optB86b-vdW gives CaPd2As2P2 (space group No. 71) a volume of 21.0 Å³/atom. HSE gives BaMgAl3 (space group No. 119) a volume of 25.1 Å³/atom. MACE-MPA-0 (machine-learned potential) predicts that Al3P2As (space group No. 8) has an elastic Debye temperature of 459.2 K. MACE-MPA-0 (machine-learned potential) gives YCuW2O8 (space group No. 2) (remark: without LO-TO splitting) a top optical phonon of 849 cm-1. mTASK predicts that B7NP6 (space group No. 119) has a mean electron mass of 0.31 m_e. GGA-PBEsol gives LuYTl2Te3S (space group No. 6) (lattice fixed to that of LaYTl2Te3S) (remark: without LO-TO splitting) a top optical phonon of 221 cm-1. SCAN+rVV10 predicts that ordered SnGe0.5Si0.5O3 (space group No. 146) (remark: doubtful: it includes the strain energy of another functional's geometry) has an energy of formation of -2.06 eV/atom. HSE06+D3(BJ) gives InAl2Te3 (space group C2/m) a volume of 30.6 Å³/atom.